First-principles data

## MoReSe₄, nanosheet, both in-plane lattice constants changed by +1%
WC results
density of states within about 0.2 eV of the Fermi level: 0.447 states/eV per atom

## TaRuRhCo [Pmmm], -3% strain applied along the [010] axis
r2SCAN results
density of states within about 0.2 eV of the Fermi level: 0.769 states/eV per atom
mean Fermi velocity: 4.262 10⁵ m/s

## Au₂SrSnO₄ [P-3m1]
rSCAN results
remark: doubtful
density of states within about 0.2 eV of the Fermi level: 0.645 states/eV per atom

## SiSbI [P3m1]
rev-vdW-DF2 results
density of states within about 0.2 eV of the Fermi level: 0.469 states/eV per atom
mean Fermi velocity: 5.597 10⁵ m/s

## L12 Pd₃Fe [Pm-3m]
r2SCAN results
density of states within about 0.2 eV of the Fermi level: 0.617 states/eV per atom
mean Fermi velocity: 3.882 10⁵ m/s
spin polarisation near the Fermi level: -48.91 %
largest spin moment on one atom: 3.506 μB
experiment: ordered moment 2.72 μB (Cu3Au type, for Fe, ordered state)

## GaBAsSb [Pmm2]
revPBE results
remark: doubtful
density of states within about 0.2 eV of the Fermi level: 0.052 states/eV per atom

## TaS2, sheet, -2.4% biaxial strain in its plane
PBEsol results
density of states within about 0.2 eV of the Fermi level: 0.716 states/eV per atom
energy relative to the unstrained cell: 19.74 meV/atom
mean in-plane stress, positive in tension: -4.392 N/m

## MnCuCd₂ [P4/mmm], +1.2% (001) biaxial strain
PBE results
density of states within about 0.2 eV of the Fermi level: 0.632 states/eV per atom
spin polarisation near the Fermi level: -53.07 %
largest spin moment on one atom: 3.722 μB
mean in-plane stress, positive in tension: 0.425 GPa